{"compound": "CoCuInBi(010) surface", "space_group": "No. 26", "system": "5.5 Å thick", "method": "GGA-PBEsol", "net spin moment [Bohr magnetons per atom]": 0.16}